First-principles data

orthorhombic tridymite (SiO2) (space group C222_1, #20) by WC -> formation enthalpy -2.80 eV/atom; vs expt.: SiO2 (alpha quartz, P3121): formation enthalpy = -910.7 kJ/mol (single crystal, 298.15 K)